Computed values

Ca5Al2Bi6 [Pbam], (130) surface / DFT-r2SCAN / work function: 4.11 eV
Sc3Fe7B2 [R-3m] / DFT-r2SCAN / volume: 12.7 Å³/atom
tetragonal CsGdS4 [P4/nbm, tetragonal] / DFT-r2SCAN / density: 4.43 g/cm³ / energy above competing phases: 9 meV/atom / cohesive energy: 4.16 eV/atom
tetragonal PdCu3Au4 [P4/mmm, tetragonal] / DFT-r2SCAN / magnetic moment: 0.00 μB/atom
orthorhombic YBO3 (yttrium borate) [Cmcm, orthorhombic] / diffusion Monte Carlo on cohesion (with LDA's fixed nodes, against r²SCAN) / correction by diffusion Monte Carlo to the cohesive energy: 0.04 eV per atom
monoclinic Li2RuO3 (lithium ruthenate) [P2_1/m, monoclinic] / DFT-r2SCAN / density: 5.21 g/cm³ / energy above competing phases: -12 meV/atom / cohesive energy: 4.71 eV/atom / states at Fermi level: 0.04 per eV per atom
orthorhombic Pd4TlAs3 (101) surface [Imm2, orthorhombic] / DFT-r2SCAN / surface energy: 0.64 J/m2
cubic WSi (210) surface [P2_13, cubic] / DFT-r2SCAN / work function: 4.64 eV